Simulation summary

Compound  Symmetry  Functional  Magnetic moment [μ_B/atom]
MoTi4Ba5O15  Cmmm, #65  r2SCAN+U  0.0
PuSrTl2S4  P2/m, #10  r2SCAN+rVV10  0.0
MgBa3  P4/mmm, #123  r2SCAN meta-GGA  0.0
Ga3CoHf3  C2/m, #12  r2SCAN meta-GGA  0.0
Ti4CaS8  C2/m, #12  r2SCAN meta-GGA  0.0
Ni6RhZn  P4/mmm  r2SCAN meta-GGA  0.6
GeV2S4  C2/m, #12  r2SCAN meta-GGA  0.0
Sn7Ce3  Cmmm, #65  r2SCAN meta-GGA  0.0
Y2Ca  Cmcm, #63  r2SCAN meta-GGA  0.5
C8H6Cl2CuN2  C2/m  r2SCAN+rVV10  0.0
GaPtCoMn  F-43m, #216  r2SCAN meta-GGA  1.3
NbKRbCl6  P-31c, #163  r2SCAN+rVV10  0.1